Computed values

ScInGa4Al6N12 [P1]
functional: DFT (r2SCAN)
InGa<sub>2</sub>Al<sub>3</sub>N<sub>6</sub>–ScGa<sub>2</sub>Al<sub>3</sub>N<sub>6</sub> mixing energy (Cm endmembers as reference): -1.995 meV atom⁻¹